Computed values

formula  system  theory  substitution energy [eV]
C15 Co$_2$Ti  point defect $\mathrm{Mg_{Co}}$, 1/16 substitution  MACE-MPA-0 (machine-learned potential)  1.49